{"formula": "an O vacancy near the interface of Si4O5N2 on Si(001)", "case": "4.7 Å into the amorphous Si4O5N2 from interface 1, total charge +1, reaction: among the atoms of Si-H-Si, a step that breaks Si-H and forms N-H", "xc": "HISS + transition-state theory with a kT/h prefactor", "remark": "one path at one site in one model; a more direct path may be much lower; the products have a lower arrangement; not checked against measurements", "log10 of the zero-point-corrected reverse rate per second (at 125 °C)": -0.1, "log10 of the zero-point-corrected reverse rate per second (at 400 °C)": 5.5}
{"formula": "electron attachment to an isolated La(NH₂)₂ molecule with dissociation into neutral La(NH₂) and the NH₂⁻ anion", "xc": "r²SCAN-D4//ωB97X-D3(BJ)", "remark": "not checked against measurements", "thermochemical threshold energy at 0 K [eV]": 3.19}
{"formula": "bare Cu(111)", "case": "tetrakis(dimethylamido)zirconium adsorbed on a full inhibitor layer of acetic acid (bound by AcOH → C2H3O2* + ½ H2; 6.7 per nm²), 1.48 nm² cell, gas at 10 Pa", "xc": "transition-state theory on r²SCAN+rVV10", "remark": "not checked against measurements; with estimated vibrations", "log10 of the equilibrium fractional coverage by the intact molecule, ignoring reactions (250 °C)": -10.2}
{"formula": "4H-SiC(112̄0) with all other sites capped by H", "case": "reaction H(g) + Cl* → HCl(g) (abstraction by a radical) at a surface Si atom, H adsorbed on a neighbouring C atom, 1.07 nm² slab cell", "xc": "transition-state theory on HSE06-D3(BJ)//r²SCAN+rVV10", "remark": "r2SCAN+rVV10 missed its lab check on barriers", "log10 of the rate of crossing the barrier in s⁻¹ (from the gas at 1 Torr, per free site, 1100 °C)": 3.3, "log10 of the rate of crossing the barrier in s⁻¹ (from the gas at 1 Torr, per free site, 1350 °C)": 3.7, "log10 of the rate of crossing the barrier in s⁻¹ (from the gas at 1 Torr, per free site, 1600 °C)": 4.0}
{"formula": "wurtzite InN", "sg": "P63mc", "case": "Mg on In's site, charge -1, no free-carrier scattering, 1e20 defects/cm³", "xc": "PBEsol (partly with r²SCAN force constants) + T-matrix and Boltzmann transport", "remark": "the same calculation in r2SCAN missed its lab check on dopants that give free carriers; the host's gap nearly or wholly closes in this functional", "mean phonon-defect scattering rate from the mass change alone (0.5 THz) [ns⁻¹]": 0.013, "mean phonon-defect scattering rate from the mass change alone (1 THz) [ns⁻¹]": 0.19, "mean phonon-defect scattering rate from the mass change alone (1.5 THz) [ns⁻¹]": 0.90, "mean phonon-defect scattering rate from the mass change alone (2 THz) [ns⁻¹]": 2.6, "mean phonon-defect scattering rate from the mass change alone (3 THz) [ns⁻¹]": 21, "mean phonon-defect scattering rate from the mass change alone (4 THz) [ns⁻¹]": 51}
{"formula": "polar orthorhombic (Pca21) HfO2 with Ba on 3.12% of the cation sites and compensating vacancies on 1.56% of the O sites", "case": "(001) film at 0% biaxial strain, one quasi-random Hf31BaO63 cell, single domain, axis 1 the long one and 3 along the polarization as counted from fluorite", "xc": "DFT-LDA", "remark": "not checked against measurements", "elastic constant C11 [GPa]": 406, "elastic constant C22 [GPa]": 379, "elastic constant C33 [GPa]": 376, "elastic constant C23 [GPa]": 127, "elastic constant C13 [GPa]": 127, "elastic constant C12 [GPa]": 158}
{"formula": "HfO₂/SiO₂/(001) Si heterostructure", "case": "O atom (bonded to 2 Si at 1.64 to 1.67 Å with an angle of 141°; 3.4 Å from the defect's centre; 1.0 Å into the amorphous SiO2 from the Si/SiO2 interface at the channel's upper face) at a Si dangling bond (backed by three Si) (charge 0; spin moment 1 μB; 0.6 Å into the Si from the Si/SiO2 interface at the channel's upper face) in a stack", "xc": "HSE06 ΔSCF", "remark": "atoms' shifts narrowly missed their lab check; one small model of the interface; the mean of any spin-split line", "core-level O 1s binding-energy shift (relative to the same atom without the defect) [eV]": -0.01}
{"formula": "clean NiAl(110) surface", "case": "surface Al atom (bonded to 6 Ni and 4 Al, and to Cl of the adsorbate; level with the adsorbate-free surface's top heavy atom; one of 4 alike) beside reacted Cl2 (split into 2 × Cl (on Al and Ni)), at a coverage of 1.08/nm²", "xc": "PBEsol ΔSCF on r²SCAN+rVV10 geometries", "remark": "its lab check passed, but had no case like this; its calibration, in a metal, may not carry over; other products may be lower", "core-level Al 2p3/2 binding energy (from the Fermi level, calibrated to one measured line) [eV]": 72.65}
{"formula": "SiHCl(a) → SiCl(a) + H(a) on NiSi(111)-Ni/Si", "xc": "optB88-vdW//rev-vdW-DF2", "remark": "not checked against measurements", "reaction energy (each species adsorbed separately) [eV]": -0.73}
{"formula": "gas-phase dissociative ionization e⁻ + i-C4H10 → iBu⁺ (rearranged) + H + 2 e⁻", "case": "parent molecule: isobutane", "xc": "CCSD(T)//ωB97X-D3(BJ)", "thermochemical threshold energy at 0 K [eV]": 10.90}
{"formula": "AlN(10-10), with one OH on each top Al and one H on each top N, after adsorbing 6.5 HCl per nm²", "case": "reaction HCl(g) → HCl(surface, split or whole), surface area of 0.93 nm² per cell", "xc": "rev-vdW-DF2//r²SCAN+rVV10", "remark": "not checked against measurements; a rebuilt layer, which a real surface needn't reach; the starting surface has a lower form", "mean reaction energy (from zero up to this coverage) [eV]": -1.20, "mean reaction energy (from 4.3 per nm² up to this coverage) [eV]": -1.45}
{"formula": "formation of Ir(CH₃C(O)CC(CH₃)O)(acac)2* + OH* from Ir(acac)3* + O* over Ir(211)", "case": "acac: acetylacetonate", "xc": "r²SCAN+rVV10//rev-vdW-DF2", "remark": "the same calculation in rev-vdW-DF2 missed its lab check", "activation barrier from the separately adsorbed reactants [eV]": 1.34}
{"formula": "NbAl₃ (niobium trialuminide)", "sg": "I4/mmm", "case": "cleavage along the (100) plane, D022 structure, cut between atomic planes 1.92 Å apart, with Nb and Al outermost on both sides", "xc": "r²SCAN", "density of broken bonds [per nm²]": 48.7, "longitudinal elastic stiffness along the plane's normal [GPa]": 266}
{"formula": "gaseous RhH(PF3)4", "case": "name: hydridotetrakis(trifluorophosphine)rhodium", "xc": "binary-encounter-Bethe (BEB) theory on Hartree-Fock orbitals with an ωB97M-V threshold", "remark": "not checked against measurements; Hartree-Fock's electronic state may differ from DFT's", "peak total electron-impact ionization cross section [Å²]": 24.0, "electron energy at the peak of the ionization cross section [eV]": 112}
{"formula": "H-passivated Si(100)-2×1 with each dimer atom bonded to one H", "case": "reaction PH2(tBu) → PH2* + tBu* (opening one of the surface's Si-Si bonds; PH2(tBu) = (tert-butyl)phosphine), A = 1.18 nm² per cell", "xc": "rev-vdW-DF2//r²SCAN+rVV10", "remark": "r2SCAN+rVV10 missed its lab check on barriers", "activation barrier (from the adsorbed state) [eV]": 2.06, "transition-state energy (relative to the separated reactants) [eV]": 1.72}
{"formula": "aqueous equilibrium C4H4O5²⁻ ⇌ C4H3O5³⁻ + H⁺", "case": "ligand, in any protonation state: L-malate", "xc": "ωB97M-V/SMD//B3LYP-D4 with 12 explicit outer waters", "remark": "the method's mean absolute error on like measurements is 1.1 log units", "pKa at 25 °C": 15.4, "standard Gibbs energy of reaction at 25 °C [kJ/mol]": 87.9}
{"formula": "MoSi₂ (molybdenum disilicide)", "sg": "I4/mmm", "case": "N atoms randomly occupying interstitial sites, 12.2 defects per 100 lattice sites", "xc": "GGA-PBEsol", "remark": "not fully relaxed", "typical distance from N to the nearest N [Å]": 2.68, "typical distance from N to the nearest Mo [Å]": 2.08, "typical distance from N to the nearest Si [Å]": 1.77, "typical distance from Mo to the nearest Mo [Å]": 3.10, "typical distance from Mo to the nearest Si [Å]": 2.50, "typical distance from Si to the nearest Si [Å]": 2.55}
{"formula": "H-passivated Ge(100)-2×1 with each dimer atom bonded to one H", "case": "reaction Ge-H* + BuSH → Ge-SBu* + H2 (BuSH = butanethiol), A = 1.28 nm² per cell", "xc": "optB88-vdW//r²SCAN+rVV10", "remark": "not checked against measurements", "reaction energy (from the separated reactants to the adsorbed products) [eV]": -0.93, "reaction energy (from the separated reactants to the separated products) [eV]": -0.86, "desorption energy of the gaseous product [eV]": 0.07}
{"formula": "gas-phase reaction PPh3 → PPh2 + Ph", "xc": "a collision-limit estimate on CCSD(T)//PBE0-D3(BJ)", "remark": "not checked against measurements", "log10 of an upper bound on the high-pressure rate constant in s⁻¹ (200 °C)": -16.9, "log10 of an upper bound on the high-pressure rate constant in s⁻¹ (300 °C)": -10.4, "log10 of an upper bound on the high-pressure rate constant in s⁻¹ (400 °C)": -5.7}
{"formula": "reaction Co(acac)2(g) + 2 SiH3N(CH3)2(g) → CoSi2(s) + 4 C2H2(g) + 2 HCN(g) + 4 CO(g) + 11 H2(g)", "case": "acac: acetylacetonate", "xc": "optB88-vdW//rev-vdW-DF2", "remark": "this method missed its lab check, putting depositions too far uphill", "electronic reaction energy [eV]": 18.86, "reaction free energy with each gas at 1 bar (200 °C) [eV]": 4.42, "reaction free energy with each gas at 1 bar (300 °C) [eV]": 1.95, "reaction free energy with each gas at 1 bar (400 °C) [eV]": -0.55}
{"formula": "hcp Ru Σ7 (213̄0)[0001] symmetrical tilt grain boundary with Ta impurity", "case": "solute concentration at the boundary of 1 atom/0.61 nm²", "xc": "r²SCAN", "remark": "this method missed its lab check", "segregation energy from a substitutional site in bulk Ru (negative if bound) (most stable site) [eV]": -1.02}
{"formula": "the gas-phase dissociative ionization e⁻ + MoCl5(NMe3) → MoCl4(NMe3)⁺ + Cl + 2 e⁻", "xc": "r²SCAN-D4//ωB97X-D3(BJ)", "remark": "not checked against measurements", "thermochemical threshold energy at 0 K [eV]": 9.76}
{"formula": "loss of one H atom from adsorbed MoHCl₄ to the Mo(110) surface, leaving MoCl₄* and H*", "xc": "r²SCAN+rVV10//rev-vdW-DF2", "remark": "the same calculation in rev-vdW-DF2 missed its lab check; the saddle is mainly another motion than the bond's breaking", "activation barrier from the adsorbed reactant [eV]": 0.50}
{"formula": "YRh₅", "sg": "P6/mmm", "case": "relaxed using the r2SCAN functional", "xc": "LAK", "ballistic conductance per area (across the (0001) plane) [×10¹⁵ S/m²]": 1.15, "ballistic conductance per area (across the (10-10) plane) [×10¹⁵ S/m²]": 0.859, "ballistic conductance per area (across the (11-20) plane) [×10¹⁵ S/m²]": 0.896, "ballistic conductance per area (across the (10-11) plane) [×10¹⁵ S/m²]": 1.12}